{"compound": "SiH2Cl2 adsorbed on β-Si3N4(0001) with 6.0 Cl and 6.0 NH per nm²", "system": "coverage 0.67 per nm², intact", "method": "r2SCAN+rVV10", "shortest nonbonded distance from adsorbate Cl to surface Cl [Å]": 3.60, "largest change in Si-Cl bond length on adsorption [Å]": 0.003, "largest change in Si-H bond length on adsorption [Å]": -0.001}